crystal & space group & case & functional & remark & result & experimental value \\
\hline
Li2TiF6 & Fm-3m & - & vdW-DF2 & - & median optical excitation energy 7.921 eV & - \\
GeLi$_2$RaSe$_4$ & I-42m & - & DFT-HSE06 & - & calculated min. direct gap 2.454 eV & - \\
Ge$_4$SiTi$_3$ & Amm2 & in the unit cell of Sn$_3$SiGe$_4$ & SevenNet-0 (machine-learned potential) & - & lowest zone-center optical phonon frequency (negative if imaginary) 15.50 cm^-1 & - \\
PtGe2 & Pnnm & - & DFT-r2SCAN & - & maximum first-shell bond length around germanium 2.546 Å & - \\
Ca2HfZrSbP3 & Pm & at 1 GPa & DFT-r2SCAN & - & density of states within about 0.2 eV of the Fermi energy 0.141 states/eV per atom & - \\
aluminium monotelluride (AlTe) & R-3m & +1.5% (0001) biaxial strain & PBEsol+D3 & - & calculated bandgap 0.61 eV & - \\
AgCuMgSnTe4 & I-4 & -2% uniaxial strain along [001] & r²SCAN+D3(BJ)-ATM & - & total energy per atom referenced to zero strain 1.081 meV/atom; stress along the uniaxial loading direction (positive for tension) -0.539 GPa & - \\
IrLaSn$_3$ & I4mm & - & DFT-PBEsol & without LO-TO splitting & highest phonon wavenumber at q = 0 (without LO–TO splitting) 222 cm^-1 & - \\
aurous iodide (AuI) & Cmme & - & DFT (LDA) & - & calculated bandgap 0.92 eV & - \\
stannous sulfide (SnS) & P3m1 & -0.75% (0001) biaxial strain & r²SCAN+rVV10 & - & total energy per atom referenced to zero strain 0.692 meV/atom; average in-plane stress (tensile positive) -0.522 GPa & - \\
GeO$_6$Zr$_2$ & Cm & - & DFT-PBEsol & - & G$_{Hill}$ 47.59 GPa; polycrystalline Young's modulus (Hill) 128.7 GPa; ν$_H$ 0.352; longitudinal sound velocity v$_l$ (polycrystalline) 6.330 km s⁻¹; speed of sound (shear waves, polycrystal) 3.025 km s⁻¹ & - \\
2H-tungsten(IV) selenide & P6$_3$/mmc & +3.6% shear, axes [11-20] and [1-100] & HISS & - & calculated bandgap 1.59 eV & unstrained WSe2 (P63/mmc): band gap = 1.2 eV (indirect) \\
AlCo$_2$Ni & P4/mmm & -2% [110] uniaxial strain & HSE03 & - & calculated bandgap 0.00 eV & - \\
ClI$_5$SnZr & P1 & - & CAM-B3LYP & doubtful: this method may have relaxed the cell to another structure than the given one & cell volume per atom 44.8 Å3/atom & - \\
Sc3Au2Sn3 & P-62m & - & GAM & - & formation enthalpy -0.46 eV/atom & - \\
BiO$_2$Sc$_2$ & I4/mmm & in the unit cell of Y$_2$BiO$_2$ & DFT-PBEsol & without LO-TO splitting & highest phonon wavenumber at q = 0 (without LO–TO splitting) 487 cm^-1 & - \\